1. Rh4SiZn3 (R-3m): r²SCAN permittivity at 633 nm (ε1) 1.1, permittivity at 633 nm (ε2) 17
2. HfPd2Zn3 (P6/mmm): r²SCAN permittivity at 633 nm (ε1) -4.9, permittivity at 633 nm (ε2) 13
3. Ag4Y (I4/m): r²SCAN permittivity at 633 nm (ε1) -9.0, permittivity at 633 nm (ε2) 21
4. Mo2SbSe2 (P21/m): r²SCAN permittivity at 633 nm (ε1) 15, permittivity at 633 nm (ε2) 11
5. Ag2InSr3 (P4/mmm): r²SCAN permittivity at 633 nm (ε1) -1.3, permittivity at 633 nm (ε2) 8.8
6. ScZr3Ru4 (R-3m): r²SCAN permittivity at 633 nm (ε1) 2.8, permittivity at 633 nm (ε2) 23
7. GeHgLa (C2/m): r²SCAN permittivity at 633 nm (ε1) 2.9, permittivity at 633 nm (ε2) 13
8. Mg4YZn2 (Cmmm): r²SCAN permittivity at 633 nm (ε1) -11, permittivity at 633 nm (ε2) 26
9. Ag4Ba5Zn (P4/mmm): r²SCAN permittivity at 633 nm (ε1) 1.5, permittivity at 633 nm (ε2) 4.9
10. Zr2NiGe2 (C2/m): r²SCAN permittivity at 633 nm (ε1) 4.4, permittivity at 633 nm (ε2) 22
11. Au4MoPd5 (P4/mmm): r²SCAN permittivity at 633 nm (ε1) -9.8, permittivity at 633 nm (ε2) 20
12. B20 nickel monosilicide: r²SCAN permittivity at 633 nm (ε1) -4.7, permittivity at 633 nm (ε2) 22
13. NbPt3Zn2 (P4/mmm): r²SCAN permittivity at 633 nm (ε1) -5.8, permittivity at 633 nm (ε2) 23
14. AuCu2Zn2 (C2/m): r²SCAN permittivity at 633 nm (ε1) -16, permittivity at 633 nm (ε2) 5.1
15. CoPtTe4 (C2/m): r2SCAN+rVV10 permittivity at 633 nm (ε1) 1.6, permittivity at 633 nm (ε2) 23
16. RuSr2Zn6 (P-3m1): r²SCAN permittivity at 633 nm (ε1) -6.0, permittivity at 633 nm (ε2) 20
17. ordered Mg1.5Zn1.5In4 (Immm): r²SCAN permittivity at 633 nm (ε1) -27, permittivity at 633 nm (ε2) 20
18. V2W6Mo (P-3m1): r²SCAN permittivity at 633 nm (ε1) -0.88, permittivity at 633 nm (ε2) 25
19. Co2CuLa4 (Cmcm): r²SCAN permittivity at 633 nm (ε1) -7.2, permittivity at 633 nm (ε2) 24
20. AsHfZr (Pnma): r²SCAN permittivity at 633 nm (ε1) 1.7, permittivity at 633 nm (ε2) 19
21. Y6GeC2S3 (C2/m): r²SCAN permittivity at 633 nm (ε1) 6.6, permittivity at 633 nm (ε2) 8.2
22. Ag2GaSc (F-43m): r²SCAN permittivity at 633 nm (ε1) -2.3, permittivity at 633 nm (ε2) 12
23. Pd4Pt2B (Fddd): r²SCAN permittivity at 633 nm (ε1) -11, permittivity at 633 nm (ε2) 18
24. Al2Ni9Sc (P4/mmm): r²SCAN permittivity at 633 nm (ε1) -9.4, permittivity at 633 nm (ε2) 30
25. cubic perovskite barium metaplumbate: r²SCAN permittivity at 633 nm (ε1) 4.5, permittivity at 633 nm (ε2) 1.9
26. Ag4AlLa (Cmmm): r²SCAN permittivity at 633 nm (ε1) -9.7, permittivity at 633 nm (ε2) 11
27. LuPt2Si2 (P4/nmm): r²SCAN permittivity at 633 nm (ε1) -1.7, permittivity at 633 nm (ε2) 11
28. CaSnZn (P63/mmc): r²SCAN permittivity at 633 nm (ε1) 14, permittivity at 633 nm (ε2) 32
29. La6RuRhIr2 (R3): r²SCAN permittivity at 633 nm (ε1) 4.9, permittivity at 633 nm (ε2) 19
30. Ga3La2Pt4Sc (P-4m2): r²SCAN permittivity at 633 nm (ε1) -1.3, permittivity at 633 nm (ε2) 13
31. Co6AlGe (P4/mmm): r²SCAN permittivity at 633 nm (ε1) -4.3, permittivity at 633 nm (ε2) 16
32. InPd12Y4 (Im-3m): r²SCAN permittivity at 633 nm (ε1) 2.0, permittivity at 633 nm (ε2) 28